{"compound": "α-cristobalite SiO2(101) slab bearing 4.9 single silanols (≡Si-OH) per square nanometer of surface", "system": "band of the O-H stretch of hydrogen-bonded OH bonded to Si (one mode per cell) at the reacting site before the step B-O-H* + Hf(NMe2)4 → B-O-Hf(NMe2)3* + HNMe2 (earlier: BCl3 binds at O-H and loses Cl as HCl, then H2O replaces the grafted group's Cl with OH, releasing HCl (twice)), slab model with a cell area of 1.6 nm²", "method": "PBEsol", "remark": "not checked against measurements; rough, from few k-points", "IR intensity per cell summed over both in-plane directions [km/mol]": 920}
{"compound": "Y2O3(111) (bixbyite, hydroxylated, 3.1 bridging OH/nm²)", "system": "band of the O-H stretch of OH bonded to three Y (2 modes per cell) at the reacting site before the step O-H* + MoO2Cl2 → O-MoO2Cl* + HCl, slab model with a cell area of 1.9 nm²", "method": "PBEsol", "remark": "not checked against measurements; rough, from few k-points", "IR intensity per cell summed over both in-plane directions [km/mol]": 0.1}
{"compound": "a-InGaZnO4 terminated by OH at an areal density of 6.9 nm⁻²", "system": "band of the Al-O stretch of OH bonded to Al and In (one mode per cell) at the reacting site before the step O-AlCl2* + H2O → O-AlCl(OH)* + HCl (earlier: AlCl3 monomer binds at O-H and loses Cl as HCl), slab model with a cell area of 1.2 nm²", "method": "PBEsol", "remark": "not checked against measurements; one small patch, and a learned potential made the glass; rough, from few k-points", "IR intensity per cell summed over both in-plane directions [km/mol]": 160}
{"compound": "hydroxylated monoclinic HfO2(-111) with terminal and bridging OH densities of 2.3 and 2.3 nm⁻² respectively", "system": "band of the bend of OH bonded to two Hf (the lower in wavenumber of 2 such; 3 modes per cell) at the reacting site before the step O-H* + TiCl4 → O-TiCl3* + HCl, slab model with a cell area of 1.3 nm²", "method": "rev-vdW-DF2", "remark": "not checked against measurements", "integrated IR absorption intensity per cell, polarised along the surface normal [km/mol]": 69}
{"compound": "NH2/NH-terminated amorphous Si3N4 (4.3 NH2/nm², 4.3 NH/nm²)", "system": "band of the antisymmetric N-H stretch of NH2 bonded to Si (the lower in wavenumber of 2 such; one mode per cell) at the reacting site before the step N-H* + HfCl4 → N-HfCl3* + HCl, slab model with a cell area of 1.2 nm²", "method": "r2SCAN+rVV10", "remark": "not checked against measurements; one small patch, and a learned potential made the glass", "integrated IR absorption intensity per cell, polarised along the surface normal [km/mol]": 0.7}
{"compound": "bare Ru(0001)", "system": "band of the W-F stretch of F bonded to Ru and W (mixed with the skeletal bend at W bonded to five F and three Ru; the lower in wavenumber of 2 such; one mode per cell) at the reacting site after the step WF6 → WF5* + F*, 1.0 nm² cell", "method": "rev-vdW-DF2", "remark": "not checked against measurements; the product may have lower forms", "integrated IR absorption intensity per cell, polarised along the surface normal [km/mol]": 0.0}
{"compound": "Si(110) surface with all other sites capped by H", "system": "band of the bend of SiH bonded to three Si (mixed with the bend of SiH bonded to Ge and two Si; 4 modes per cell) beside the reacting site before the step SiH2Cl2(g) → SiH2Cl* + Cl* (at two bonded surface atoms (bare Si and bare Ge)), slab model with a cell area of 1.3 nm²", "method": "rev-vdW-DF2", "remark": "not checked against measurements", "integrated IR absorption intensity per cell, polarised along the surface normal [km/mol]": 1.8}
{"compound": "hydroxylated α-Al2O3(0001) surface with 15.3 bridging OH groups per nm²", "system": "band of the bend of OH bonded to two Al (mixed with the bend of OH bonded to two Al and Ru; the lower in wavenumber of 2 such; one mode per cell) at the reacting site after the step O-H* + Ru(EtCp)2 → O-Ru(EtCp)* + EtCpH, slab model with a cell area of 1.4 nm²", "method": "PBEsol", "remark": "not checked against measurements; the product may have lower forms; less sure, as it couples to atoms that were held", "integrated IR absorption intensity per cell, polarised along the surface normal [km/mol]": 0.3}